DFT results

Crystal & Space group & Functional & Rigidity modulus [GPa] & Young's modulus (Y) [GPa] \\
\hline
BeP2 & C2/c & r2SCAN+rVV10 & 78 & 184 \\